Calculated properties

r2SCAN run on interface model 2 of SiO2 on Si(001), Si dangling bond (backed by three Si, a model of the Pb1 centre) near the interface, 1.1 Å into the Si from interface 2, total charge 0, reaction: Si• + HF → Si-F + H (remark: one path at one site in one model; the released atom ends up bonded, not free; an end point may not be fully relaxed; the products have a lower arrangement; only H's modes are counted; not checked against measurements) finished: ΔZPE of the forward barrier for H = -0.189 eV, ZPE(TS) − ZPE(initial state), D isotope = -0.134 eV, ZPVE correction to the reverse reaction barrier with H = -0.080 eV, ΔZPE of the reverse barrier with deuterium = -0.057 eV, reaction-energy shift from zero-point motion for ¹H = -0.109 eV, zero-point vibrational energy (ZPVE) correction to the energy of reaction, deuterium case = -0.077 eV
r2SCAN run on near-interface O vacancy in a-SiO2/β-Ga2O3(-201), 1.5 Å into the amorphous SiO2 from interface 1, total charge 0, reaction: among the atoms of Si-Si + H2, a step that breaks H-H and forms Ga-O, Si-H and Si-H (remark: one path at one site in one model; a more direct path may be much lower; may include a change elsewhere in the stack; only H's modes are counted; not checked against measurements) finished: ΔZPE of the forward barrier for H = 0.050 eV, ZPE(TS) − ZPE(initial state), D isotope = 0.036 eV, ZPVE correction to the reverse reaction barrier with H = -0.069 eV, ΔZPE of the reverse barrier with deuterium = -0.049 eV, reaction-energy shift from zero-point motion for ¹H = 0.119 eV, zero-point vibrational energy (ZPVE) correction to the energy of reaction, deuterium case = 0.084 eV
r2SCAN run on normal Al-O bond in the near-interface region of SiO2 on the polar faces of Al0.25Ga0.75N, 0.1 Å into the amorphous SiO2 from interface 1, the metal face, (0001), of Al0.25Ga0.75N against SiO2, total charge 0, reaction: Al-O + H2 → Al-H + H-O (remark: one path at one site in one model; the reactants have a lower arrangement; only H's modes are counted; not checked against measurements) finished: ΔZPE of the forward barrier for H = -0.031 eV, ZPE(TS) − ZPE(initial state), D isotope = -0.022 eV, ZPVE correction to the reverse reaction barrier with H = -0.085 eV, ΔZPE of the reverse barrier with deuterium = -0.060 eV, reaction-energy shift from zero-point motion for ¹H = 0.055 eV, zero-point vibrational energy (ZPVE) correction to the energy of reaction, deuterium case = 0.039 eV
r2SCAN run on O monovacancy near the interface of HfO2-capped, Ga-terminated GaAs(001), 0.1 Å into the GaAs from interface 1, the upper cation-terminated (001) face of GaAs against HfO2, total charge 0, reaction: the O vacancy + H2 → 2 H on its cations (remark: one path at one site in one model; the products have a lower arrangement; only H's modes are counted; not checked against measurements) finished: ΔZPE of the forward barrier for H = -0.038 eV, ZPE(TS) − ZPE(initial state), D isotope = -0.027 eV, ZPVE correction to the reverse reaction barrier with H = -0.049 eV, ΔZPE of the reverse barrier with deuterium = -0.035 eV, reaction-energy shift from zero-point motion for ¹H = 0.012 eV, zero-point vibrational energy (ZPVE) correction to the energy of reaction, deuterium case = 0.008 eV
r2SCAN run on N dangling bond bonded to two Si near the interface between nitridated SiO2 and Si0.75Ge0.25(110) coherently strained to Si, 0.3 Å into the amorphous SiO2 from interface 2, total charge -1, reaction: N-H + H in a bond of the channel → bare N + H2 (remark: one path at one site in one model; the bonds that change differ from those named; only H's modes are counted; not checked against measurements) finished: ΔZPE of the forward barrier for H = -0.144 eV, ZPE(TS) − ZPE(initial state), D isotope = -0.102 eV, ZPVE correction to the reverse reaction barrier with H = -0.004 eV, ΔZPE of the reverse barrier with deuterium = -0.003 eV, reaction-energy shift from zero-point motion for ¹H = -0.140 eV, zero-point vibrational energy (ZPVE) correction to the energy of reaction, deuterium case = -0.099 eV
r2SCAN run on vacant O site near the junction of HfSiO4 with the (001) surface of Si, 0.4 Å into the amorphous HfSiO4 from interface 1, the upper (001) face of Si against HfSiO4, total charge 0, reaction: the O vacancy + H2 → 2 H on its cations (remark: one path at one site in one model; only H's modes are counted; not checked against measurements) finished: ΔZPE of the forward barrier for H = -0.063 eV, ZPE(TS) − ZPE(initial state), D isotope = -0.044 eV, ZPVE correction to the reverse reaction barrier with H = -0.050 eV, ΔZPE of the reverse barrier with deuterium = -0.035 eV, reaction-energy shift from zero-point motion for ¹H = -0.013 eV, zero-point vibrational energy (ZPVE) correction to the energy of reaction, deuterium case = -0.009 eV
r2SCAN run on regular Al-O bond near the interface of Al2O3 on As-terminated In0.5Ga0.5As(001), 1.7 Å into the amorphous Al2O3 from interface 1, the upper As-terminated (001) face of In0.5Ga0.5As against Al2O3, total charge 0, reaction: Al-O + H2 → Al-H + H-O (remark: one path at one site in one model; may include a change elsewhere in the stack; only H's modes are counted; not checked against measurements) finished: ΔZPE of the forward barrier for H = -0.018 eV, ZPE(TS) − ZPE(initial state), D isotope = -0.013 eV, ZPVE correction to the reverse reaction barrier with H = -0.139 eV, ΔZPE of the reverse barrier with deuterium = -0.098 eV, reaction-energy shift from zero-point motion for ¹H = 0.121 eV, zero-point vibrational energy (ZPVE) correction to the energy of reaction, deuterium case = 0.085 eV
r2SCAN run on N3≡Ga• dangling bond near the Al2SiO5/GaN(0001) interface, 0.9 Å into the GaN from interface 1, the Ga face, (0001), of GaN against Al2SiO5, total charge 0, reaction: among the atoms of Ga• + H2, a step that breaks H-H and forms Ga-H (remark: one path at one site in one model; a more direct path may be much lower; the end was held apart, and is no minimum; only H's modes are counted; not checked against measurements) finished: ΔZPE of the forward barrier for H = -0.162 eV, ZPE(TS) − ZPE(initial state), D isotope = -0.115 eV, ZPVE correction to the reverse reaction barrier with H = -0.014 eV, ΔZPE of the reverse barrier with deuterium = -0.010 eV, reaction-energy shift from zero-point motion for ¹H = -0.148 eV, zero-point vibrational energy (ZPVE) correction to the energy of reaction, deuterium case = -0.104 eV
r2SCAN run on a regular Si-Si bond near the interface of SiO2 on relaxed Si0.5Ge0.5(001), 0.7 Å into the Si0.5Ge0.5 from interface 2, total charge 0, reaction: Si-Si + H2 → Si-H + H-Si (remark: one path at one site in one model; only H's modes are counted; not checked against measurements) finished: ΔZPE of the forward barrier for H = -0.015 eV, ZPE(TS) − ZPE(initial state), D isotope = -0.011 eV, ZPVE correction to the reverse reaction barrier with H = -0.068 eV, ΔZPE of the reverse barrier with deuterium = -0.048 eV, reaction-energy shift from zero-point motion for ¹H = 0.053 eV, zero-point vibrational energy (ZPVE) correction to the energy of reaction, deuterium case = 0.038 eV
r2SCAN run on a regular Al-O bond near the interface of amorphous Al2O3 on amorphous SiO2, 0.1 Å into the amorphous Al2O3 from interface 2, total charge 0, reaction: Al-O + H2 → Al-H + H-O (remark: one path at one site in one model; the bonds that change differ from those named; more than one step, with one saddle converged; only H's modes are counted, with one too many at the saddle; not checked against measurements) finished: ΔZPE of the forward barrier for H = 0.099 eV, ZPE(TS) − ZPE(initial state), D isotope = 0.070 eV, ZPVE correction to the reverse reaction barrier with H = -0.025 eV, ΔZPE of the reverse barrier with deuterium = -0.018 eV, reaction-energy shift from zero-point motion for ¹H = 0.124 eV, zero-point vibrational energy (ZPVE) correction to the energy of reaction, deuterium case = 0.087 eV
r2SCAN run on silicon dangling bond back-bonded to one oxygen and two germanium atoms near the interface of HfO2/SiO2 on Si0.75Ge0.25(001) biaxially strained to match silicon, 0.4 Å into the Si0.75Ge0.25 from interface 4, the lower (001) face of Si0.75Ge0.25 against SiO2, total charge +1, reaction: Si-H → H in one of that atom's back bonds (remark: one path at one site in one model; a carrier stays in the bands, so the reacting atoms have another charge; only H's modes are counted; the same calculation in HSE06 missed its lab check) finished: ΔZPE of the forward barrier for H = -0.057 eV, ZPE(TS) − ZPE(initial state), D isotope = -0.040 eV, ZPVE correction to the reverse reaction barrier with H = -0.028 eV, ΔZPE of the reverse barrier with deuterium = -0.020 eV, reaction-energy shift from zero-point motion for ¹H = -0.029 eV, zero-point vibrational energy (ZPVE) correction to the energy of reaction, deuterium case = -0.021 eV